Computed values

We ran DFT (LDA) on a neutral Sn vacancy in Sr3PdSn3Bi2 (P31m) (27-atom cell, from the pure elements) (remark: doubtful: it includes the strain energy of another functional's geometry) and found that its E_f is 1.0 eV.

When the Cu_Ir⁰ defect (site 1 of 2) in Zr2CrIr2CuAl2 (P-4m2, no. 115) (32-atom supercell, referenced to the pure elements) is calculated with DFT-PBEsol, the E_f is 1.9 eV.

We ran PET-OMat-S (machine-learned potential) on the Al_Ga⁰ defect (site 1 of 2) in InGa6AlN8 (P-4m2, no. 115) (32-atom supercell, referenced to the pure elements) and found that its E_f is -1.8 eV.

We ran r²SCAN+D3(BJ) on a neutral F interstitial in Bi2Sb2Se3Te3 (C2/m) (30-atom cell, from the pure elements) (remark: doubtful) and found that its E_f is -2.1 eV.

When the Sb_i⁰ defect in Ga3As2Sb (R3, no. 146) (24-atom supercell, referenced to the pure elements) is calculated with DFT-PBEsol, the E_f is 2.9 eV.

We ran DFT-PBEsol on the V_Cs⁰ defect in CsTaP2O8 (C2/m, no. 12) (48-atom supercell, referenced to the pure elements) and found that its E_f is 6.1 eV.

When the Si_N⁰ defect (next to 2 Si) in SnGeSi4N8 (I-4, no. 82) (28-atom supercell, referenced to the pure elements) is calculated with SevenNet-0 (machine-learned potential), the E_f is 5.2 eV.

When the N_i⁰ defect in VCr2AlB4 (Pmmm, no. 47) (32-atom supercell, referenced to the pure elements) is calculated with DFT-HSE06 (remark: doubtful: it includes the strain energy of another functional's geometry), the E_f is 0.3 eV.

We ran SevenNet-0 (machine-learned potential) on a neutral Ag vacancy in La3RhAg2In3 (P31m) (27-atom cell, from the pure elements) and found that its E_f is 0.7 eV.

When the V_Al⁰ defect (site 1 of 2) in In3Al2P5 (Cm, no. 8) (30-atom supercell, referenced to the pure elements) is calculated with DFT (LDA) (remark: doubtful: it includes the strain energy of another functional's geometry), the E_f is 4.2 eV.

We ran MACE-MPA-0 (machine-learned potential) on the V_Sb⁰ defect in GaBPSb (P3m1, no. 156) (36-atom supercell, referenced to the pure elements) and found that its E_f is 2.4 eV.

When the V_Ta⁰ defect in HfZrTa4 (F-43m, no. 216) (24-atom supercell, referenced to the pure elements) is calculated with DFT-r2SCAN, the E_f is 1.3 eV.